With r2SCAN meta-GGA, we obtain for Mg$_{3}$B$_{7}$O$_{13}$S in I$\bar{4}$c2, tetragonal a crystallographic density D$_{x}$ of 2.95 g/cm3.
Calculations on Mg$_{8}$Ir$_{2}$Sn in Immm, orthorhombic with r2SCAN meta-GGA yield a crystallographic density D$_{x}$ of 5.53 g/cm3.
With r2SCAN meta-GGA, we obtain for CaLa$_{5}$Ga$_{3}$ in P6$_{3}$/mcm, hexagonal a crystallographic density D$_{x}$ of 5.99 g/cm3.
With r2SCAN+rVV10, we obtain for SrBiBS$_{4}$ in C2/m, monoclinic a crystallographic density D$_{x}$ of 4.49 g/cm3.
With r2SCAN meta-GGA, we obtain for Ti$_{5}$Nb$_{2}$ in C2/c, monoclinic a crystallographic density D$_{x}$ of 5.75 g/cm3.
With r2SCAN meta-GGA, we obtain for LuCoGe2 in Cmcm a crystallographic density D$_{x}$ of 9.32 g/cm3.
Calculations on Ba$_{2}$PtIn$_{6}$ in P$\bar{3}$m1, trigonal with r2SCAN meta-GGA (remark: elastically unstable) yield a crystallographic density D$_{x}$ of 7.51 g/cm3.
With r2SCAN+rVV10, we obtain for C$_{8}$H$_{24}$Cl$_{4}$N$_{2}$Pb in Cmc2$_{1}$, orthorhombic a crystallographic density D$_{x}$ of 1.98 g/cm3.
Calculations on MgHf2Rh3 in P4/mmm with r2SCAN meta-GGA yield a crystallographic density D$_{x}$ of 11.5 g/cm3.
Calculations on Sr$_{5}$P$_{3}$F in P6$_{3}$/mcm, hexagonal with r2SCAN+rVV10 yield a crystallographic density D$_{x}$ of 4.02 g/cm3.
Calculations on La5Ru2Sb in I4/mcm with r2SCAN meta-GGA yield a crystallographic density D$_{x}$ of 7.38 g/cm3.
Calculations on Ag4BiSb in F-43m with r2SCAN meta-GGA yield a crystallographic density D$_{x}$ of 9.93 g/cm3.
With r2SCAN meta-GGA, we obtain for SrIrPtSn$_{2}$ in P4/nmm, tetragonal a crystallographic density D$_{x}$ of 10.3 g/cm3.
Calculations on LuWO$_{4}$ in I4$_{1}$/a, tetragonal with r2SCAN+U yield a crystallographic density D$_{x}$ of 9.76 g/cm3.
With r2SCAN meta-GGA, we obtain for ZrRuGa$_{2}$ in P2$_{1}$/m, monoclinic a crystallographic density D$_{x}$ of 8.36 g/cm3.
With r2SCAN meta-GGA, we obtain for InGa$_{2}$ in I4/mmm, tetragonal (remark: elastically unstable) a crystallographic density D$_{x}$ of 6.78 g/cm3.
With r2SCAN meta-GGA, we obtain for Y$_{2}$Rh$_{3}$GaGe$_{4}$ in P$\bar{4}$m2, tetragonal a crystallographic density D$_{x}$ of 7.88 g/cm3.
With r2SCAN+rVV10, we obtain for rhombohedral Rb3Bi3US8 in R-3m, rhombohedral a crystallographic density D$_{x}$ of 5.09 g/cm3.
With r2SCAN+rVV10, we obtain for Sr$_{3}$Pd$_{4}$Sb$_{4}$ in Immm, orthorhombic a crystallographic density D$_{x}$ of 7.05 g/cm3.
Calculations on Zr5PtGa2 in I4/mcm with r2SCAN meta-GGA yield a crystallographic density D$_{x}$ of 8.17 g/cm3.
With r2SCAN meta-GGA, we obtain for LaIrB in Cmce, orthorhombic a crystallographic density D$_{x}$ of 9.92 g/cm3.
With r2SCAN meta-GGA, we obtain for Sr$_{2}$AgMoO$_{6}$ in P2$_{1}$/c, monoclinic (remark: elastically unstable) a crystallographic density D$_{x}$ of 5.83 g/cm3.
With r2SCAN meta-GGA, we obtain for Y$_{2}$NiPt$_{3}$Ga$_{4}$ in P$\bar{4}$m2, tetragonal a crystallographic density D$_{x}$ of 10.2 g/cm3.
Calculations on V$_{3}$GeCN in P$\bar{3}$m1, trigonal with r2SCAN meta-GGA yield a crystallographic density D$_{x}$ of 6.37 g/cm3.
Calculations on α-EuB$_{3}$O$_{6}$ with r2SCAN meta-GGA (remark: elastically unstable) yield a crystallographic density D$_{x}$ of 4.64 g/cm3.
With r2SCAN meta-GGA, we obtain for Ca$_{2}$CuWO$_{6}$ in P2$_{1}$/c, monoclinic (remark: elastically unstable) a crystallographic density D$_{x}$ of 6.07 g/cm3.
With r2SCAN meta-GGA, we obtain for Ho5Pt3 in P63/mcm a crystallographic density D$_{x}$ of 12.7 g/cm3.
With r2SCAN meta-GGA, we obtain for Sc$_{6}$RuIn$_{2}$ in P$\bar{6}$2m, hexagonal a crystallographic density D$_{x}$ of 4.90 g/cm3.
With r2SCAN meta-GGA, we obtain for Co$_{3}$Ge$_{2}$ in P$\bar{6}$m2, hexagonal a crystallographic density D$_{x}$ of 8.34 g/cm3.
Calculations on ordered Ta$_{0.75}$Nb$_{0.25}$VO$_{5}$ in Pm, monoclinic with r2SCAN meta-GGA yield a crystallographic density D$_{x}$ of 4.18 g/cm3.
With r2SCAN meta-GGA, we obtain for La$_{2}$AuC$_{2}$ in C2/c, monoclinic (remark: elastically unstable) a crystallographic density D$_{x}$ of 7.58 g/cm3.
Calculations on ZnMoF6 in C2/m with r2SCAN+U yield a crystallographic density D$_{x}$ of 4.02 g/cm3.